Calculations on HCOOH adsorbed on Rh(111) with a precoverage of 6.0 CO nm⁻² (1.01 nm² of surface per periodic cell) with rev-vdW-DF2 yield a sum of net atomic Bader charges over the adsorbate of 0.12 e, a ΔΦ$_{ads}$ of -0.80 eV and a wavenumber of the stiffest harmonic adsorbate mode of 3512 cm^-1.
Calculations on Al/Rh-terminated RhAl(110) with adsorbed Rh(CH$_3$)F$_5$ with rev-vdW-DF2 (remark: some starts fell apart, so it may be short-lived) yield a sum of net atomic Bader charges over the adsorbate of -1.84 e, an adsorbate-induced work function change, one adsorbate per 1.01 nm² of 1.41 eV and a wavenumber of the stiffest harmonic adsorbate mode of 3077 cm^-1.
With r2SCAN+rVV10, we obtain for tBuCOOH adsorbed on dried amorphous SiO2, with strained, exposed Si and 1.4 free OH per nm² (coverage 0.69 per nm², intact) (remark: one small patch, and a learned potential made the glass; the surface is metastable, as it has a lower form; at best metastable, as a reacted form is lower in r2SCAN+rVV10) an adsorbate charge state from Bader charge analysis (net charge, electron gain negative) of -0.03 e and a ΔE$_{vac}$ on adsorption of -0.75 eV.
Calculations on atomic H adsorbed on Ru(0001) precovered with 11.8 F per nm² (1.02 nm² cell) with rev-vdW-DF2 yield a sum of net atomic Bader charges over the adsorbate of -0.19 e, a ΔΦ$_{ads}$ of 0.07 eV and a wavenumber of the stiffest harmonic adsorbate mode of 1102 cm^-1.
With r2SCAN+rVV10, we obtain for B$_2$H$_6$ adsorbed on hydroxylated m-ZrO$_2$(-111), 4.5 bridging OH nm⁻² (molecular adsorption, coverage 0.75 nm⁻²) (remark: at best metastable, as a reacted form is lower in r2SCAN+rVV10) an adsorbate charge state from Bader charge analysis (net charge, electron gain negative) of 0.00 e and a ΔE$_{vac}$ on adsorption of -0.09 eV.
Calculations on Zr(NEtMe)4 adsorbed on Si0.5Ge0.5(100)-(2×1), with one H on each dimer atom (molecular adsorption, coverage 0.41 nm⁻²) with r2SCAN+rVV10 (remark: one random arrangement of the alloy) yield an adsorbate charge state from Bader charge analysis (net charge, electron gain negative) of -0.01 e and a ΔE$_{vac}$ on adsorption of -0.15 eV.
With rev-vdW-DF2, we obtain for CO* on Si-terminated tetragonal MoSi$_2$(112) precovered with 15.7 Si*/nm² (1.65 nm² of surface per periodic cell) (remark: the surface itself rearranges; the layer rearranges into a lower form than its reference; the search may have missed a lower arrangement of the layer; the layer is metastable) a sum of net atomic Bader charges over the adsorbate of -0.46 e, a ΔΦ$_{ads}$ of -0.04 eV and a wavenumber of the stiffest harmonic adsorbate mode of 1975 cm^-1.
With rev-vdW-DF2, we obtain for N/Ti-terminated TiN(100) with adsorbed CHOH a sum of net atomic Bader charges over the adsorbate of -0.16 e, an adsorbate-induced work function change, one adsorbate per 1.07 nm² of 0.00 eV and a wavenumber of the stiffest harmonic adsorbate mode of 3618 cm^-1.
With rev-vdW-DF2, we obtain for atomic Ni adsorbed on Al/Ni-terminated NiAl(110) precovered with 12.8 Al per nm² (0.94 nm² of surface per periodic cell) a sum of net atomic Bader charges over the adsorbate of -1.39 e, a ΔΦ$_{ads}$ of -0.07 eV and a wavenumber of the stiffest harmonic adsorbate mode of 166 cm^-1.
Calculations on SiH$_3$ on an initially clean (110) surface of RuAl (molecular adsorption, coverage 1.00 nm⁻²) with r2SCAN+rVV10 (remark: partly dissociated, with a bond stretched by over 18%; at best metastable, as a reacted form is lower in r2SCAN+rVV10) yield an adsorbate charge state from Bader charge analysis (net charge, electron gain negative) of -0.34 e, a change in work function on adsorption (ΔΦ) of 0.11 eV and a magnitude of the net Hirshfeld spin moment on the adsorbate of 0.00 Bohr magnetons.
Calculations on SiC adsorbed on Ir(211) with rev-vdW-DF2 yield a sum of net atomic Bader charges over the adsorbate of 0.30 e, an adsorbate-induced work function change, one adsorbate per 1.09 nm² of -0.07 eV and a wavenumber of the stiffest harmonic adsorbate mode of 587 cm^-1.
With rev-vdW-DF2, we obtain for CHCHCHCHCH adspecies on the Si termination of CoSi$_2$(111) a sum of net atomic Bader charges over the adsorbate of -1.72 e, an adsorbate-induced work function change, one adsorbate per 1.12 nm² of -0.55 eV and a wavenumber of the stiffest harmonic adsorbate mode of 3056 cm^-1.